SiO2 on Si0.5Ge0.5(001) strained to Si, Si dangling bond (backed by two Si and one Ge, a model of the Pb1 centre) near the interface, 1.0 Å into the Si0.5Ge0.5 from interface 1, total charge 0, reaction: Si• + HF → Si-F + H | HSE06 hybrid DFT (remark: one path at one site in one model; the released atom ends up bonded, not free; not checked against measurements) | energy of the initial state relative to the neutral dangling bond alone and HF in the gas: -0.11 eV | energy of the final state relative to the neutral dangling bond alone and HF in the gas: 0.18 eV